When TaTiO$_4$ (Cmmm) is calculated with PBE, the density of states within about 0.2 eV of the Fermi level is 0.518 states/eV per atom, the spin polarisation near the Fermi level is 59.32 % and the largest spin moment on one atom is 0.403 μB.
When Bi$_2$InAg (P$\bar{6}$m2) is calculated with LDA (remark: doubtful), the density of states within about 0.2 eV of the Fermi level is 0.565 states/eV per atom.
When Pt$_2$Co$_3$Fe$_5$ (P4/mmm) (with the lattice vectors of Fe$_5$Co$_3$Ni$_2$) is calculated with LDA (remark: doubtful), the density of states within about 0.2 eV of the Fermi level is 1.544 states/eV per atom and the spin polarisation near the Fermi level is -15.79 %.
When GaBSb$_2$ (R3m) is calculated with LDA, the density of states within about 0.2 eV of the Fermi level is 0.051 states/eV per atom.